Relaxed structures from a DFT study of a Ga vacancy near the interface of Al2SiO5 on GaN(0001)

They can include metastable forms and reference structures, such as a clean host or a free molecule. Learned potentials proposed many of the starting structures, and made any amorphous part.

A periodic cell (Al30Ga74H4N75O76Si15, charge +4, net moment 1 μB), relaxed in r2SCAN:
274
Lattice="11.4785 0 0 -0.4415 11.47 0 0.5053 -0.5656 23.5528" pbc="T T T"
N 3.592 0.929 0.021
N 0.439 1.671 0.046
N 7.23 8.634 0.028
N 1 10.166 0.048
N 8.057 5.575 0.073
N 10.279 7.869 0.059
N 9.365 10.887 0.067
N 2.682 3.983 0.197
Ga 8.445 0.739 0.474
Ga 5.381 1.507 0.494
Ga 7.579 3.75 0.524
Ga 4.568 4.556 0.501
Ga 1.348 5.381 0.526
Ga 3.631 7.569 0.498
Ga 5.844 9.856 0.539
Ga 2.207 2.128 0.611
Ga 10.664 3.033 0.594
Ga 9.858 6.031 0.566
Ga 6.696 6.864 0.592
Ga 0.57 8.371 0.641
Ga 2.819 10.569 0.593
Ga 8.925 9.097 0.696
Ga -0.355 11.381 0.687
N 8.457 0.702 2.478
N 5.364 1.467 2.523
N 7.593 3.758 2.512
N 3.607 7.598 2.535
N 5.835 9.899 2.529
N 2.261 2.202 2.598
N 10.672 3.006 2.559
Ga 2.726 4.034 2.583
N 4.528 4.531 2.551
N 1.385 5.35 2.55
N 9.814 6.062 2.551
N 6.714 6.832 2.572
N 0.556 8.365 2.591
N 8.938 9.114 2.628
N 2.754 10.685 2.612
N -0.36 11.39 2.617
Ga 6.707 0.195 3.149
Ga 8.9 2.477 3.138
Ga 5.841 3.244 3.125
Ga 8.037 5.548 3.141
Ga 4.94 6.333 3.124
Ga 3.612 1 3.216
Ga 0.492 1.719 3.176
Ga 11.113 4.783 3.154
Ga 1.881 7.102 3.192
Ga 10.264 7.836 3.2
Ga 7.149 8.615 3.175
Ga 4.076 9.377 3.169
Ga 0.994 10.145 3.22
Ga 9.336 10.907 3.197
N 6.709 0.181 5.128
N 0.306 1.625 5.099
N 8.92 2.457 5.117
N 5.853 3.225 5.107
N 11.125 4.753 5.126
N 8.033 5.531 5.121
N 4.93 6.309 5.11
N 7.148 8.608 5.144
N 1.877 7.079 5.16
N 10.27 7.832 5.166
N 4.054 9.389 5.156
N 0.997 10.139 5.189
N 9.355 10.88 5.16
N 3.526 1.082 5.38
Ga 11.558 -0.134 5.835
Ga 8.493 0.68 5.79
Ga 5.501 1.472 5.831
Ga 10.659 2.996 5.788
Ga 7.651 3.745 5.759
Ga 9.77 6.064 5.767
Ga 6.734 6.837 5.762
Ga 3.645 7.593 5.809
Ga 0.531 8.38 5.831
Ga 8.916 9.093 5.788
Ga 5.827 9.864 5.799
Ga 4.822 4.597 5.852
Ga 1.18 5.503 5.872
Ga 2.727 10.59 5.898
N 2.936 2.167 6.038
N 2.741 2.133 7.298
N 8.53 0.665 7.739
N 5.455 1.432 7.741
N 10.699 2.965 7.728
N 7.606 3.722 7.708
N 4.539 4.498 7.708
N 1.436 5.236 7.71
N 9.845 6.009 7.704
N 6.711 6.774 7.707
N 3.655 7.526 7.742
N 8.937 9.057 7.741
N 5.837 9.841 7.747
N 11.584 -0.148 7.791
N 0.576 8.328 7.778
N 2.757 10.532 7.826
Ga 2.788 4.02 8.32
Ga 8.06 5.522 8.327
Ga 6.77 0.143 8.375
Ga 3.767 0.775 8.424
Ga 8.895 2.455 8.403
Ga 5.857 3.216 8.41
Ga 11.133 4.736 8.403
Ga 4.969 6.287 8.44
Ga 1.909 7.059 8.425
Ga 10.278 7.794 8.383
Ga 7.164 8.551 8.381
Ga 0.222 1.577 8.499
Ga 4.105 9.269 8.468
Ga 1 10.089 8.534
Ga 9.326 10.802 8.455
N 8.081 5.522 10.236
N 6.722 0.195 10.276
N 3.647 0.88 10.344
N 8.952 2.461 10.343
N 5.822 3.239 10.321
N 2.741 3.947 10.263
N 11.17 4.724 10.316
N 1.901 7.01 10.33
N 10.311 7.783 10.305
N 7.148 8.536 10.307
N 0.495 1.657 10.354
N 4.941 6.224 10.367
N 4.082 9.258 10.399
N 9.316 10.826 10.414
N 0.982 10.132 10.513
Ga 2.298 2.164 10.868
Ga 7.606 3.779 10.89
Ga 9.831 6.019 10.889
Ga 6.726 6.749 10.921
Ga 5.854 9.847 10.935
Ga 8.441 0.677 11.007
Ga 5.421 1.432 10.963
Ga 10.683 2.995 11.035
Ga 1.436 5.257 10.982
Ga 0.579 8.274 10.982
Ga 8.908 8.982 11.034
Ga 11.486 -0.127 11.111
Ga 4.503 4.474 11.062
Ga 3.645 7.489 11.15
Ga 2.822 10.543 11.149
H 9.032 8.63 12.507
O 6.058 10.374 12.609
O 2.235 2.059 12.707
O 7.579 3.808 12.719
O 9.797 5.646 12.71
O 6.848 6.381 12.689
O 8.37 1.071 12.849
O 5.46 1.8 12.796
O 0.966 8.14 12.765
O 11.099 0.356 12.912
O 11.11 3.132 12.886
O 4.128 4.137 12.898
O 1.184 5.411 12.861
O 3.566 7.024 12.901
O 3.337 10.391 12.886
Al 7.12 2.237 13.434
Al 0.633 1.759 13.536
Al 11.132 4.806 13.536
Al 8.199 5.411 13.548
Al 3.863 2.213 13.609
Al 2.148 6.621 13.818
Al 9.512 0.158 13.925
O 8.153 10.069 14.038
Si 6.464 10.07 14.11
Si 0.553 8.799 14.196
Al 6.346 7.025 14.301
Si 4.269 4.741 14.448
O 1.336 10.186 14.419
Si 2.878 10.763 14.383
O 10.49 8.86 14.464
O 3.446 0.864 14.614
O 8.122 7.007 14.634
O 5.929 8.639 14.597
O 5.564 5.562 14.83
O 8.829 4.442 14.877
Al 8.841 8.603 14.885
O 7.13 2.415 15.092
O 4.083 3.226 15.125
O 2.945 5.489 15.106
O 1.166 7.529 15.091
O 6.486 -0.275 15.155
O 0.815 1.764 15.199
O 11.222 5.246 15.293
O 9.759 0.771 15.48
O 3.562 10.27 15.842
Si 9.791 4.762 16.067
Al 0.098 6.771 16.453
O 8.624 9.194 16.455
Al 5.624 -0.368 16.65
Al 1.081 0.878 16.599
Si 6.697 2.455 16.588
O 5.331 1.537 16.846
Al 3.666 2.412 16.774
O 0.762 10.621 16.874
Al 9.51 1.355 17.036
O 10.122 3.415 16.954
O 1.756 3.531 17.045
Al 2.768 5.054 16.986
O 9.701 6.142 16.958
O 6.646 3.907 17.241
O 2.714 1.004 17.303
O 1.461 6.199 17.434
O 11.16 8.183 17.392
Al 2.662 10.66 17.388
O 7.794 1.619 17.537
O 4.032 3.917 17.732
O 3.897 6.645 17.69
O 6.705 6.823 17.723
Al 0.241 3.27 17.809
O 6.531 10.142 17.754
O 11.312 1.413 17.92
Si 8.14 9.708 17.852
Si 0.396 9.455 17.964
O 9.373 -0.273 18.232
Al 8.428 6.775 18.22
O 2.03 9.086 18.186
O 4.215 10.83 18.21
Al 2.415 7.36 18.43
Si 5.318 6.937 18.517
Al 5.575 4.114 18.587
O 8.421 8.469 18.875
Al 5.44 10.096 19.215
O 11.261 10.205 19.224
Al 10.754 0.145 19.259
O 11.328 4.099 19.317
O 8.813 5.344 19.269
O 4.96 8.329 19.313
Al 7.518 1.732 19.372
O 9.132 2.567 19.498
O 5.395 5.615 19.549
O 6.173 2.829 19.657
Si 9.712 4.12 19.704
O 7.082 0.085 19.943
O 2.074 6.973 20.032
O 10.674 0.916 20.904
O 5.339 10.06 21.096
O 1.773 -0.342 21.313
O 1.418 2.584 21.319
O 10.042 3.856 21.339
O 9.386 7.317 21.302
O 6.354 7.519 21.346
O 7.625 1.944 21.361
Al 0.425 4.252 21.442
O 2.326 4.749 21.351
O 2.925 9.038 21.372
O 8.042 9.905 21.363
Al 9.406 2.153 21.511
O 4.592 2.647 21.48
Si 6.23 2.939 21.484
O 6.688 4.482 21.521
Al 5.675 5.893 21.45
O 0.292 6.058 21.463
Si 2.416 6.388 21.476
O 4.053 6.691 21.515
Al 4.615 8.45 21.474
O 0.227 8.684 21.467
Si 6.745 10.841 21.471
Al 0.818 1.002 21.727
Al 7.932 8.176 21.651
Al 3.028 3.228 21.825
Si 10.873 7.344 21.842
Si 1.526 9.614 21.806
H 4.064 0.338 22.551
H 8.528 5.013 22.604
H 9.867 10.246 22.599
N 7.164 -0.324 23.271
N 9.451 1.943 23.421
N 6.324 2.694 23.438
N 2.307 6.572 23.365
N 11.662 4.191 23.466
N 5.473 5.753 23.529
N 4.623 8.766 23.5

A periodic cell (Al30Ga74H4N75O76Si15, charge +4, net moment 1 μB), relaxed in r2SCAN:
274
Lattice="11.4785 0 0 -0.4415 11.47 0 0.5053 -0.5656 23.5528" pbc="T T T"
N 4.981 6.255 -0.001
N 7.261 8.591 0.03
N 3.611 0.907 0.054
N 0.469 1.66 0.067
N 2.703 3.962 0.077
N 8.083 5.55 0.083
N 10.298 7.84 0.065
N 0.993 10.127 0.057
N 9.412 10.867 0.098
Ga 5.449 1.489 0.405
Ga 8.488 0.719 0.474
Ga 7.591 3.734 0.53
Ga 3.648 7.509 0.492
Ga 5.881 9.815 0.523
Ga 2.835 10.486 0.474
Ga 2.228 2.203 0.604
Ga 10.694 3.01 0.636
Ga 4.51 4.501 0.566
Ga 1.419 5.288 0.611
Ga 9.887 5.998 0.578
Ga 6.704 6.821 0.603
Ga 0.594 8.313 0.647
Ga 8.951 9.071 0.706
Ga -0.31 11.383 0.729
N 8.505 0.682 2.483
N 5.461 1.433 2.46
N 7.619 3.732 2.522
N 3.623 7.537 2.533
N 5.867 9.864 2.52
N 2.78 10.572 2.542
N 2.337 2.157 2.595
N 10.734 2.964 2.632
N 4.485 4.46 2.602
N 1.444 5.253 2.619
N 9.832 6.037 2.559
N 6.719 6.798 2.586
N 0.576 8.32 2.599
N 8.965 9.108 2.641
N 0.142 -0.06 2.689
Ga 3.699 0.883 2.73
Ga 6.765 0.151 3.128
Ga 5.858 3.228 3.119
Ga 4.117 9.297 3.127
Ga 8.934 2.459 3.155
Ga 2.733 3.937 3.175
Ga 11.134 4.776 3.202
Ga 8.053 5.527 3.155
Ga 4.945 6.265 3.151
Ga 1.897 7.042 3.215
Ga 10.277 7.811 3.207
Ga 7.176 8.577 3.186
Ga 1.018 10.096 3.204
Ga 9.382 10.899 3.215
Ga 0.599 1.727 3.257
N 6.756 0.148 5.111
N 8.948 2.462 5.13
N 5.82 3.216 5.098
N 8.03 5.533 5.125
N 4.9 6.195 5.132
N 4.099 9.312 5.122
N 11.102 4.794 5.155
N 1.866 7.03 5.179
N 10.255 7.841 5.164
N 7.162 8.584 5.152
N 1.005 10.126 5.169
N 9.453 10.935 5.176
N 2.537 3.686 5.341
N 0.817 1.897 5.36
Ga 8.56 0.687 5.81
Ga 10.654 3.065 5.824
Ga 7.634 3.774 5.769
Ga 4.481 4.423 5.823
Ga 1.336 5.292 5.838
Ga 9.775 6.07 5.785
Ga 6.684 6.783 5.768
Ga 3.647 7.482 5.809
Ga 0.513 8.295 5.834
Ga 8.933 9.116 5.799
Ga 5.851 9.836 5.806
Ga 0.175 -0.074 5.888
Ga 5.752 1.526 5.867
Ga 2.695 10.227 5.943
N 2 2.493 5.963
N 2.17 2.324 7.394
N 8.473 0.699 7.741
N 5.36 1.472 7.691
N 10.642 3.016 7.739
N 7.565 3.74 7.708
N 4.47 4.514 7.733
N 1.383 5.314 7.75
N 9.797 6.059 7.716
N 6.674 6.801 7.71
N 3.622 7.574 7.741
N 8.913 9.111 7.743
N 5.808 9.871 7.74
N 11.555 -0.078 7.804
N 0.547 8.38 7.773
N 2.723 10.611 7.776
Ga 3.626 0.921 8.317
Ga 8.024 5.55 8.331
Ga 6.716 0.169 8.38
Ga 0.431 1.723 8.371
Ga 8.889 2.487 8.409
Ga 5.803 3.287 8.405
Ga 2.712 4.082 8.376
Ga 11.102 4.795 8.402
Ga 4.93 6.297 8.431
Ga 1.864 7.089 8.425
Ga 10.245 7.837 8.387
Ga 7.146 8.575 8.379
Ga 4.089 9.308 8.476
Ga 0.941 10.14 8.528
Ga 9.318 10.87 8.453
N 8.047 5.556 10.239
N 6.676 0.237 10.27
N 3.592 0.949 10.26
N 0.486 1.715 10.301
N 8.921 2.498 10.345
N 5.789 3.279 10.313
N 2.708 4.009 10.316
N 11.136 4.772 10.321
N 1.87 7.066 10.334
N 10.281 7.826 10.306
N 7.117 8.577 10.303
N 4.91 6.27 10.367
N 4.045 9.311 10.393
N 9.283 10.87 10.405
N 0.951 10.183 10.49
Ga 5.366 1.479 10.931
Ga 2.256 2.221 10.877
Ga 7.578 3.811 10.889
Ga 9.798 6.057 10.891
Ga 6.695 6.787 10.921
Ga 5.823 9.885 10.934
Ga 8.41 0.72 10.995
Ga 10.673 3.023 11
Ga 1.398 5.313 10.991
Ga 0.548 8.326 10.981
Ga 8.882 9.029 11.03
Ga 11.459 -0.044 11.061
Ga 4.471 4.521 11.071
Ga 3.607 7.53 11.148
Ga 2.782 10.611 11.112
H 9.001 8.665 12.5
O 6.032 10.387 12.613
O 2.226 2.067 12.714
O 7.543 3.833 12.719
O 9.771 5.674 12.712
O 6.828 6.411 12.688
O 8.338 1.087 12.84
O 5.425 1.819 12.773
O 0.944 8.193 12.758
O 11.078 0.391 12.884
O 11.104 3.161 12.87
O 4.121 4.169 12.911
O 1.163 5.455 12.872
O 3.546 7.075 12.905
O 3.304 10.507 12.853
Al 7.088 2.253 13.421
Al 0.61 1.782 13.529
Al 11.112 4.832 13.527
Al 8.177 5.43 13.548
Al 3.846 2.242 13.611
Al 2.144 6.641 13.831
Al 9.497 0.179 13.902
O 8.14 10.087 14.032
Si 6.454 10.088 14.11
Si 0.544 8.831 14.196
Al 6.337 7.052 14.302
O 1.337 10.214 14.42
Si 2.868 10.812 14.375
Si 4.271 4.763 14.461
O 10.482 8.899 14.471
O 3.441 0.908 14.65
O 8.113 7.028 14.633
O 5.916 8.662 14.607
O 5.563 5.589 14.84
O 8.812 4.456 14.874
Al 8.835 8.624 14.879
O 7.107 2.419 15.082
O 4.089 3.249 15.133
O 2.945 5.511 15.116
O 1.151 7.553 15.089
O 6.483 -0.259 15.159
O 0.8 1.76 15.193
O 11.209 5.258 15.291
O 9.748 0.778 15.462
O 3.558 10.29 15.828
Si 9.779 4.766 16.062
Al 0.093 6.775 16.453
O 8.619 9.201 16.453
Al 5.617 -0.365 16.648
Al 1.077 0.87 16.59
Si 6.693 2.454 16.583
Al 3.658 2.405 16.763
O 5.328 1.534 16.855
O 10.116 3.409 16.936
O 0.756 10.613 16.871
Al 9.514 1.364 17.018
O 1.758 3.529 17.026
Al 2.768 5.052 16.992
O 9.689 6.138 16.963
O 6.639 3.907 17.231
O 2.705 0.999 17.309
O 1.455 6.198 17.44
O 11.153 8.179 17.405
Al 2.657 10.655 17.381
O 7.801 1.623 17.53
O 4.025 3.904 17.742
O 3.889 6.635 17.708
O 6.697 6.81 17.75
Al 0.239 3.268 17.786
O 6.53 10.13 17.762
O 11.308 1.41 17.909
Si 8.143 9.703 17.855
Si 0.392 9.454 17.967
O 9.374 -0.277 18.233
Al 8.426 6.76 18.229
O 2.027 9.082 18.186
O 4.212 10.811 18.209
Al 2.404 7.355 18.443
Si 5.309 6.912 18.539
Al 5.576 4.097 18.586
O 8.426 8.458 18.873
Al 5.439 10.076 19.212
O 11.267 10.211 19.228
Al 10.754 0.15 19.255
O 11.336 4.097 19.292
O 8.821 5.329 19.279
O 4.951 8.306 19.344
Al 7.545 1.721 19.368
O 9.154 2.557 19.506
O 6.207 2.822 19.647
O 5.381 5.587 19.563
Si 9.734 4.112 19.705
O 7.123 0.071 19.951
O 2.091 7.01 20.062
O 10.677 0.9 20.917
O 5.375 10.03 21.091
O 1.765 -0.364 21.332
O 1.427 2.555 21.308
O 10.081 3.844 21.343
O 2.343 4.716 21.274
O 9.413 7.26 21.302
O 6.373 7.474 21.35
O 7.648 1.942 21.375
O 4.623 2.575 21.443
Al 4.637 8.412 21.444
O 2.955 9.064 21.42
O 8.08 9.85 21.358
Al 9.426 2.148 21.52
Si 6.248 2.924 21.474
Al 0.46 4.22 21.471
O 6.707 4.464 21.516
Al 5.676 5.857 21.473
O 0.344 6.033 21.489
Si 2.41 6.344 21.481
O 4.054 6.663 21.532
O 0.234 8.655 21.46
Si 6.792 10.794 21.453
Al 7.958 8.122 21.649
Al 0.821 0.987 21.743
Al 3.061 3.201 21.755
Si 1.522 9.591 21.808
Si 10.896 7.309 21.851
H 4.063 0.355 22.582
H 8.548 4.993 22.614
H 9.942 10.224 22.63
N 7.215 -0.363 23.25
N 9.48 1.93 23.442
N 6.329 2.696 23.445
N 2.326 6.504 23.389
N 11.704 4.162 23.506
N 4.67 8.705 23.482

A periodic cell (Al30Ga74H4N75O76Si15, charge +4, net moment 1 μB), relaxed in HSE06:
274
Lattice="11.4785 0 0 -0.4415 11.47 0 0.5053 -0.5656 23.5528" pbc="T T T"
N 3.62 0.916 0.004
N 7.258 8.623 0.041
N 0.467 1.666 0.063
N 8.081 5.566 0.082
N 10.296 7.863 0.074
N 0.999 10.166 0.062
N 9.405 10.886 0.103
N 2.707 3.976 0.226
Ga 8.475 0.732 0.476
Ga 5.421 1.495 0.456
Ga 7.611 3.741 0.525
Ga 4.604 4.547 0.494
Ga 1.369 5.381 0.543
Ga 3.654 7.557 0.49
Ga 5.87 9.848 0.533
Ga 2.239 2.108 0.617
Ga 10.703 3.017 0.632
Ga 9.873 6.028 0.586
Ga 6.719 6.855 0.597
Ga 2.838 10.54 0.552
Ga 0.586 8.369 0.652
Ga 8.949 9.098 0.712
Ga -0.323 11.398 0.744
N 8.495 0.696 2.482
N 5.431 1.451 2.451
N 7.627 3.746 2.515
Ga 2.767 4.019 2.546
N 4.567 4.518 2.536
N 3.624 7.568 2.524
N 5.859 9.891 2.523
N 2.771 10.615 2.533
N 2.332 2.18 2.601
N 10.733 2.983 2.626
N 1.412 5.329 2.567
N 9.83 6.058 2.567
N 6.737 6.829 2.576
N 0.568 8.358 2.601
N 8.967 9.129 2.643
N 0.133 -0.029 2.698
Ga 6.742 0.187 3.144
Ga 3.693 0.913 3.11
Ga 8.932 2.466 3.141
Ga 5.864 3.22 3.104
Ga 8.049 5.538 3.146
Ga 4.961 6.317 3.116
Ga 4.097 9.345 3.143
Ga 11.133 4.787 3.172
Ga 1.896 7.09 3.192
Ga 10.277 7.836 3.211
Ga 7.172 8.615 3.175
Ga 1.025 10.137 3.222
Ga 9.374 10.921 3.221
Ga 0.599 1.756 3.278
N 3.829 0.736 5.046
N 6.744 0.178 5.127
N 8.935 2.449 5.117
N 5.843 3.208 5.093
N 11.098 4.769 5.14
N 8.018 5.521 5.125
N 4.932 6.293 5.103
N 7.165 8.613 5.143
N 4.074 9.326 5.133
N 1.863 7.073 5.16
N 10.263 7.841 5.174
N 0.992 10.146 5.191
N 9.406 10.924 5.181
N 0.689 1.792 5.398
Ga 8.495 0.678 5.8
Ga 5.441 1.447 5.783
Ga 10.595 3.043 5.834
Ga 7.634 3.728 5.757
Ga 4.844 4.591 5.845
Ga 9.743 6.08 5.77
Ga 6.728 6.843 5.751
Ga 3.638 7.563 5.799
Ga 0.523 8.388 5.83
Ga 8.924 9.122 5.792
Ga 5.827 9.865 5.776
Ga 2.751 10.561 5.828
Ga 11.587 -0.119 5.901
Ga 1.149 5.514 5.889
N 1.704 2.483 6.047
N 1.846 2.379 7.295
N 8.482 0.676 7.745
N 5.359 1.45 7.719
N 10.596 2.991 7.746
N 7.541 3.721 7.703
N 4.458 4.473 7.68
N 1.372 5.292 7.73
N 9.791 6.032 7.704
N 6.66 6.774 7.696
N 3.611 7.529 7.734
N 8.892 9.073 7.74
N 5.794 9.853 7.733
N 11.517 -0.155 7.829
N 0.54 8.352 7.776
N 2.711 10.578 7.785
Ga 2.702 4.048 8.319
Ga 8.012 5.523 8.317
Ga 6.739 0.154 8.359
Ga 0.316 1.634 8.407
Ga 8.85 2.463 8.415
Ga 5.797 3.221 8.406
Ga 11.071 4.756 8.405
Ga 4.919 6.279 8.425
Ga 1.858 7.082 8.426
Ga 10.237 7.815 8.377
Ga 7.124 8.556 8.366
Ga 4.071 9.261 8.447
Ga 3.864 0.659 8.535
Ga 0.953 10.11 8.531
Ga 9.292 10.82 8.465
N 8.042 5.525 10.225
N 6.675 0.208 10.262
N 0.467 1.673 10.315
N 5.78 3.246 10.318
N 2.696 3.957 10.258
N 11.128 4.735 10.312
N 1.86 7.024 10.326
N 10.273 7.795 10.298
N 7.101 8.542 10.29
N 3.62 0.882 10.384
N 8.907 2.47 10.35
N 4.903 6.223 10.351
N 4.039 9.268 10.382
N 9.27 10.833 10.421
N 0.948 10.148 10.507
Ga 2.245 2.177 10.87
Ga 7.57 3.788 10.893
Ga 9.791 6.029 10.878
Ga 6.69 6.753 10.905
Ga 5.816 9.855 10.922
Ga 8.402 0.687 11.005
Ga 5.404 1.451 10.992
Ga 10.658 2.991 11.01
Ga 1.389 5.271 10.976
Ga 0.537 8.289 10.976
Ga 8.864 8.989 11.023
Ga 11.448 -0.089 11.078
Ga 4.456 4.478 11.054
Ga 3.602 7.487 11.131
Ga 2.773 10.528 11.171
H 8.96 8.594 12.494
O 6.039 10.382 12.595
O 2.211 2.062 12.706
O 7.546 3.819 12.723
O 9.77 5.657 12.694
O 6.836 6.39 12.671
O 8.337 1.079 12.846
O 5.443 1.815 12.813
O 0.951 8.161 12.751
O 11.072 0.374 12.893
O 11.093 3.141 12.869
O 4.098 4.135 12.893
O 1.148 5.42 12.852
O 3.533 7.014 12.879
O 3.314 10.39 12.894
Al 0.603 1.767 13.531
Al 7.107 2.251 13.451
Al 11.095 4.811 13.528
Al 8.184 5.421 13.54
Al 3.834 2.219 13.612
Al 2.129 6.61 13.808
Al 9.491 0.169 13.91
O 8.141 10.074 14.014
Si 6.454 10.073 14.091
Si 0.539 8.796 14.186
Al 6.332 7.028 14.278
Si 4.255 4.741 14.438
O 10.476 8.85 14.441
O 1.325 10.177 14.431
Si 2.86 10.764 14.39
O 3.422 0.865 14.609
O 8.101 7.008 14.623
O 5.919 8.641 14.566
O 8.862 4.452 14.848
O 5.55 5.566 14.802
Al 8.827 8.605 14.862
O 7.141 2.419 15.109
O 4.077 3.23 15.122
O 2.939 5.489 15.1
O 1.154 7.524 15.072
O 6.482 -0.287 15.152
O 0.798 1.748 15.191
O 11.229 5.253 15.285
O 9.74 0.772 15.465
O 3.56 10.279 15.839
Si 9.805 4.766 16.055
Al 0.108 6.771 16.446
O 8.613 9.207 16.426
Al 5.627 -0.37 16.647
Al 1.099 0.877 16.591
Si 6.706 2.447 16.603
O 5.338 1.532 16.845
Al 3.671 2.415 16.774
O 10.132 3.42 16.936
O 9.705 6.142 16.946
O 0.789 10.624 16.885
Al 9.513 1.325 17.031
O 1.771 3.52 17.029
Al 2.774 5.047 16.983
O 2.728 1.005 17.303
O 6.641 3.894 17.258
O 1.473 6.198 17.428
O 11.18 8.188 17.378
Al 2.672 10.658 17.389
O 7.807 1.619 17.553
O 4.033 3.909 17.739
O 3.905 6.632 17.701
Al 0.246 3.263 17.779
O 6.714 6.801 17.753
Si 8.155 9.698 17.837
O 6.547 10.138 17.765
O 11.317 1.406 17.902
Si 0.415 9.453 17.962
O 9.394 -0.284 18.219
Al 8.443 6.756 18.222
O 2.042 9.077 18.187
O 4.23 10.815 18.205
Al 2.424 7.35 18.436
Si 5.323 6.918 18.533
Al 5.573 4.099 18.603
O 8.452 8.456 18.843
Al 5.454 10.077 19.21
O 11.278 10.206 19.217
Al 10.771 0.145 19.25
O 11.356 4.087 19.288
O 8.857 5.335 19.267
O 4.967 8.313 19.32
Al 7.546 1.737 19.393
O 9.164 2.564 19.502
O 5.388 5.598 19.563
O 6.189 2.822 19.674
Si 9.756 4.111 19.694
O 7.12 0.087 19.964
O 2.091 6.964 20.041
O 10.703 0.914 20.902
O 5.364 10.045 21.082
O 1.783 -0.351 21.327
O 10.093 3.85 21.332
O 9.408 7.297 21.318
O 7.665 1.969 21.363
O 1.444 2.581 21.356
O 2.336 4.747 21.385
O 6.372 7.506 21.352
O 2.93 9.026 21.408
O 8.065 9.869 21.36
Al 9.443 2.156 21.513
O 4.62 2.688 21.498
Si 6.265 2.954 21.491
Al 0.453 4.247 21.494
O 6.72 4.494 21.52
Al 5.686 5.887 21.461
O 0.329 6.056 21.493
Si 2.42 6.388 21.49
O 4.062 6.684 21.527
Al 4.632 8.439 21.477
O 0.235 8.676 21.478
Si 6.777 10.809 21.464
Al 0.837 0.997 21.742
Al 7.952 8.149 21.67
Si 1.528 9.608 21.824
Al 3.051 3.233 21.851
Si 10.892 7.335 21.861
H 4.078 0.334 22.537
H 8.55 5.007 22.615
H 9.941 10.243 22.638
N 7.203 -0.338 23.251
N 9.492 1.938 23.435
N 6.359 2.692 23.425
N 2.324 6.57 23.38
N 11.681 4.183 23.504
N 5.498 5.744 23.529
N 4.657 8.749 23.486
